First-principles data

the gas-phase dissociative electron attachment e⁻ + SnH(SiH3) → Sn(SiH3) + H⁻ by ωB97M-V//ωB97X-D3(BJ) (remark: not checked against measurements) => thermochemical onset at 0 K 1.79 eV
IrOCp adsorbed on Ir(111) by RPBE//rev-vdW-DF2 (remark: the same calculation in rev-vdW-DF2 missed its lab check) => ΔEf [Ir(s), CH4(g), H2O(g), H2(g) reference] 7.54 eV
perovskite (SrTiO3)_4 containing 1 substitutional Hf at Ti positions, (111) film at -2% biaxial strain, space group P1, pseudocubic axes a ≤ b ≤ c, single domain at 0 K and fixed strain by LDA (remark: the same calculation in r2SCAN+rVV10 missed its lab check; for one orientation of the dopants; seems to include a switch that may be irreversible; the cell is polar, so this may be a frozen ferroelectric's response; r2SCAN+rVV10 missed a lab check of how strain shifts anatase's soft mode; omits the quantum motion that keeps real SrTiO3 non-polar) => induced out-of-plane polarisation at a field of 1 MV/cm, in the softer sense 18.31 μC cm⁻², ESD (1 MV/cm, field normal to film, softer sense) 4.19 J/cm³
amorphous phase of In-Ga-Zn-O with 2:1:2 cation stoichiometry, In atom (bonded to 5 O; 3.59 Å from the defect) at an O vacancy holding one H (charge +1; as H on metal; the missing O was bonded to 1 In, 1 Ga and 1 Zn; nearest metals Ga at 1.8 Å, Zn at 1.9 Å, In at 2.2 Å, In at 3.5 Å and Ga at 3.5 Å) by HSE06 on r2SCAN geometries (remark: such values missed their lab check, which had only other elements; a learned potential made the glass) => C_Q (e²qQ/h) of ¹¹⁵In -171 MHz
thermal ALD of TaSi2 on Si-terminated TaSi2(10-12) using TaI5 and then Si2H6, doses: 10 Pa for 2 s then 100 Pa for 10 s, with 5 s purges by a mean-field microkinetic model on optB88-vdW//rev-vdW-DF2 (worse than guessing on published processes) (remark: this model missed its lab check; growth from the precursor alone may be false; saturation is unsure, as dense layers rebuild the surface; etching; that may be false, as this functional puts deposition too far uphill; the amount may depend on the film's assumed reach) => net GPC (Si, 300 °C) -0.61 atoms/nm², net GPC (Ta, 300 °C) -0.31 atoms/nm², net GPC (Si, 400 °C) -10 atoms/nm², net GPC (Ta, 400 °C) -5.0 atoms/nm²
gas-phase dissociative ionization e⁻ + GeMe2(OMe) → GeMe2⁺ + OCH3 + 2 e⁻ by CCSD(T)//ωB97X-D3(BJ) (remark: not checked against measurements) => thermochemical onset at 0 K 10.69 eV
wurtzite GaN [P63mc], As on N's site next to a vacancy of Ga, charge -2, spin 1/2, about Cs symmetry, nucleus: Ga with 3 N at 1.95 to 1.97 Å and 1 As at 2.36 Å, 2.36 Å from the atom with the most spin, mean of 2 alike by DD-PBE0 on HSE06 geometries => nuclear quadrupole coupling constant (NQCC) of gallium-69 12.6 MHz, net unpaired spin inside the atomic Voronoi polyhedron 0.051 electrons
CH3NH2* dissociation to CH3* + NH2* on Al3Ta(110)-Al by r2SCAN+rVV10//rev-vdW-DF2 (remark: not checked against measurements) => ΔE of reaction with adsorbates at infinite separation -0.81 eV
wurtzite Al0.67Sc0.33N with Hf on 18.8% of the cation sites and compensating vacancies on 6.25% of the cation sites, stress-free, one quasi-random Al20Sc16Hf9N48 cell by r2SCAN+rVV10 => ε⊥(0) relative to c at fixed strain 10.81, κ33 (static, fixed strain) 30.98
thermal ALD of ruthenium on the (0001) face of ruthenium by successive exposures to [Ru(η⁴-C(CH2)3)(CO)3], NH3 and H2, doses: 10 Pa for 2 s then 100 Pa for 10 s then 100 Pa for 10 s, with 5 s purges, tmm: trimethylenemethane by a mean-field microkinetic model on rev-vdW-DF2 (worse than guessing on published processes) (remark: this model missed its lab check; the model has no sink for the precursor's carbon, so any that stays limits growth; no growth of Ru, with solid C favoured; that may be false, as this functional puts deposition too far uphill; not yet steady) => net GPC (Ru, 100 °C) 0.050 atoms/nm²
a-InGaZnO (In:Ga:Zn = 1:4:1) with one O atom replaced by F, relative to half a molecule each of F2 and O2, electron chemical potential at the CBM, O site originally bonded to Ga at 1.83, 1.87 and 1.97 Å by HSE06 (relaxed in HSE06) (remark: a learned potential made the glass; not checked against measurements; one site in one model) => defect formation energy, q = +1 -0.02 eV
InGaZnO4 [#10], Zn-on-Ga antisite defect, ordered cation arrangement, net magnetization 2 μB (q = +1), 1 μB (q = 0), local-minimum rather than ground-state structure for q = +1 by DD-r2SCAN (remark: such values missed their lab check) => vertical emission energy for recombination of a conduction band electron with the defect in charge state +1 2.25 eV, E_opt (vertical), hole photoionization to the valence band from charge +1 1.84 eV
gaseous RhI2 by PBE0-D3(BJ) (remark: a ground state's spin is unsure) => r(Rh-I) between the central atom and the ligand 2.516 Å, intrinsic atomic orbital charge on the central Rh 0.63 e, Bader charge of the central Rh atom 0.57 e
gas-phase dissociative ionization e⁻ + Nb(OEt)5 → Nb(OEt)4 + OEt⁺ (rearranged) + 2 e⁻ by ωB97M-V//ωB97X-D3(BJ) (remark: not checked against measurements) => thermochemical onset at 0 K 10.04 eV
β-Ga2O3 (C2/m) with Br on 2.78% of the O sites (1.6×10²¹ cm⁻³), periodic array of neutral dopants, site beside 3 Ga (1 of them tetrahedral), at the undoped r2SCAN lattice, no spin-orbit coupling by r2SCAN (remark: the same calculation in HSE06 missed its lab check; forms that distort the whole host were lower) => rigid-band electron optical mass along [100] of the dopant-free host at the same carrier concentration 0.501 m_0, rigid-band electron optical mass along [010] of the dopant-free host at the same carrier concentration 0.479 m_0, optical mass m*_opt normal to the ab plane (undoped host, rigid bands, same electron concentration) 0.475 m_0
one carbon atom on free-standing single-layer hexagonal BN containing a single boron vacancy by r2SCAN+rVV10 (remark: barely checked against measurements) => adsorption energy at the most favorable site (isolated-atom reference, positive if exothermic) 13.26 eV
[CeF(H2O)7]³⁺ in aqueous solution, eight-coordinate square antiprism, spin singlet by B3LYP-D4/C-PCM with no outer waters => highest harmonic frequency 3815 1/cm
amorphous phase of In-Ga-Zn-O with 1:1:2 cation stoichiometry, hydroxyl's O at interstitial H (charge +1) by r2SCAN (remark: such values missed their lab check; a learned potential made the glass; some sites include a lasting rearrangement of the glass) => ¹⁷O C_Q magnitude (mean of 23 sites) 5.66 MHz, ¹⁷O NMR quadrupolar coupling magnitude abs(C_Q), lowest of 23 sites 2.66 MHz, maximum magnitude of the ¹⁷O quadrupolar coupling constant C_Q over 23 sites 7.65 MHz, ¹⁷O C_Q magnitude std. dev. (1σ, 23 sites) 1.22 MHz, absolute value of C_Q(¹⁷O), averaged over the 4 sites with 1 Ga + 1 Zn coordination 6.08 MHz, absolute value of C_Q(¹⁷O), averaged over the 5 sites with 2 In + 1 Zn coordination 5.28 MHz
SiH3(NMe2) adsorbed on β-Si3N4(0001) with 6.0 NH2 and 6.0 NH per nm², molecular adsorbate, areal density 0.67 nm⁻² by r2SCAN+rVV10 (remark: not checked against measurements) => adsorption energy, defined as E(adsorbate/surface) − E(surface) − E(free adsorbate) -0.40 eV
Ag [#225], In_Ag–Zn_Ag defect pair, cell with 108 lattice sites, actual separation 4.13 Å, nominal site separation 4.11 Å, 4 mutual host neighbours by r2SCAN => shortest zinc-silver distance 2.87 Å, offset Δr(Zn) from the lattice site 0.02 Å
RuAl [#221], (110) equi-biaxial tensile straining with free Poisson relaxation perpendicular to the plane by r2SCAN (remark: run without spin, though a magnetic state lies lower at the highest stress) => through-thickness strain at 0.8% equibiaxial strain -0.6 %, through-thickness strain at 2% equibiaxial strain -1.4 %, through-thickness strain at 4% equibiaxial strain -2.7 %, through-thickness strain at 6% equibiaxial strain -4.2 %
amorphous phase of In-Ga-Zn-O with 1:3:6 cation stoichiometry, Zn atom (bonded to 4 O; 2.78 Å from the defect) (the lower in coupling of 2 such) at interstitial H (charge +1; as a hydroxyl; nearest metals Zn at 2.5 Å, In at 2.5 Å, Zn at 2.8 Å, In at 2.8 Å and Zn at 2.8 Å) by HSE06 on r2SCAN geometries (remark: such values missed their lab check; a learned potential made the glass) => QCC C_Q for Zn-67 33.0 MHz
CH3CCH* decomposition to CH3CC* + H* over Mo/N-terminated β-Mo2N(001) by optB88-vdW//rev-vdW-DF2 (remark: the same calculation in rev-vdW-DF2 missed its lab check) => activation energy from the adsorbed reactant 0.44 eV, apparent activation barrier, referenced to the gas-phase reactant -2.24 eV
bare Cu(111) versus methylated amorphous SiO2 (a model of SiOCH), with 2.8 Si-CH3 and 1.4 OH per nm², initial uptake of (ethylcyclopentadienyl)(pyrrolyl)ruthenium after the inhibitor (dimethylamino)trimethylsilane (100 Pa; a layer with a one-molecule gap in each cell wherever it stays, which leaves SiOCH with none), precursor at 10 Pa by transition-state theory on rev-vdW-DF2//r2SCAN+rVV10 (no better than guessing on published processes) (remark: this method missed its lab check on sticking probabilities; first steps on ideal surfaces, not a film's selectivity; one patch of a glass that a learned potential made; the limits are for a further step that takes 1 s or no time; the slab may have a lower form; this approach missed its lab check on selectivity; uptake on Cu(111) may be too high) => lower bound on log10 of the ratio of uptake rates, Cu(111) to SiOCH, at 150 °C 3.6, lower bound on log10 of the ratio of uptake rates, Cu(111) to SiOCH, at 250 °C 2.2, lower bound on log10 of the ratio of uptake rates, Cu(111) to SiOCH, at 350 °C 1.4, upper limit of the log10 uptake-rate ratio Cu(111)/SiOCH at 150 °C 12.8, upper limit of the log10 uptake-rate ratio Cu(111)/SiOCH at 250 °C 4.7, upper limit of the log10 uptake-rate ratio Cu(111)/SiOCH at 350 °C 3.4